Compound, Space group, Functional, Result
LiCr2F6, P321, r²SCAN+U, largest atomic moment 3.15 μB; magnetisation 0.57 T; lead of parallel spins over the best other order -2 meV per magnetic atom
Ba2BiNpO6, C2/m, r2SCAN, volume 17.0 Å³/atom